Compound & Symmetry & Theory & Electronic part of the relative permittivity (ε$_{el}$) & Wavenumber of the lowest optical phonon at the Γ point [cm^-1] & Highest Γ-point phonon frequency including LO–TO splitting [cm^-1] \\
\hline
Al$_3$BN$_4$ & Cm, No. 8 & DFT-r2SCAN & 4.46 & -141 & 1022 \\